Computed values

Within HLE17, BeCaPH (P3m1, no. 156) is found to have an electron effective mass m* of 0.64 m_0.

Within PBEsol, Al₂InLi₃S₆ (I4̄, no. 82) is found to have an electron effective mass m* of 0.41 m_0.

Within PBEsol, Sn₂AlNaO₆ (R3, no. 146) is found to have an electron effective mass m* of 0.28 m_0.

MnAu₂GeS₄ (I4̄, no. 82) was studied in HSE06, where its electron effective mass m* equals 0.18 m_0.

Within r2SCAN, Mg₂Cd₄Se₃STe₂ (C2, no. 5) is found to have an electron effective mass m* of 0.15 m_0.

Al₃BP₃Sb (Amm2, no. 38) was studied in r2SCAN, where its electron effective mass m* equals 0.37 m_0.

Within mBJ, PdKNaC₂ (P3m1, no. 156) is found to have an electron effective mass m* of 0.40 m_0.

Within LDA, CsBrF₂ (R3̄m, no. 166) is found to have an electron effective mass m* of 1.27 m_0.

Within N12-SX, YIn₃Sb₂Te₆ (Cm, no. 8) is found to have an electron effective mass m* of 0.22 m_0.

Rb2MgGeO4 (I-4) was studied in r2SCAN, where its electron effective mass m* equals 0.39 m_0.

Within r2SCAN, Na2SrPbI6 (R3) is found to have an electron effective mass m* of 1.34 m_0.

Within HISS, In₅P₃Sb₂ (R3m, no. 160) is found to have an electron effective mass m* of 0.06 m_0.

Within r2SCAN, Cd₂BaO₃ (Immm, no. 71) is found to have an electron effective mass m* of 0.24 m_0.

Within LDA, AuYOS (Cmme, no. 67) (remark: doubtful: the gap is so narrow that the bands may be inverted) is found to have an electron effective mass m* of 1.25 m_0.

Zn₂CdMg₂Se₅ (R3m, no. 160) was studied in vdW-DF-cx, where its electron effective mass m* equals 0.12 m_0.

Within PBEsol, CdK₂SiS₄ (C2, no. 5) (remark: doubtful: it relaxed to a cell whose proportions differ from the given one's by over 8%) is found to have an electron effective mass m* of 0.34 m_0.